Calculations on a two-dimensional structure of monoclinic W2MoS6 (Cm) (1L) with r2SCAN+D3(BJ) yield a cleavage energy Ecl of 0.45 J/m2.
Calculations on a two-dimensional structure of bulk Janus 3R-MoSSe (number of layers: 4) with MACE-MPA-0+D3(BJ) (machine-learned potential) yield a cleavage energy Ecl of 0.58 J/m2.